Computed values

* nitrogen incorporated in place of oxygen in a low-density amorphous InGaZnO<sub>4</sub> network (mass density 5.53 g/cm³), site-averaged: r2SCAN (remark: a learned potential made the glass; not checked against measurements, and a related check on crystals missed; a single hole may be bound too weakly) trap depth E<sub>c</sub> − E<sub>t</sub> (0/+1) 0.81 eV, trap depth E<sub>c</sub> − E<sub>t</sub> (-1/0) 0.58 eV, trap level E<sub>t</sub> − E<sub>v</sub> (0/+1) 0.54 eV, trap level E<sub>t</sub> − E<sub>v</sub> (-1/0) 0.77 eV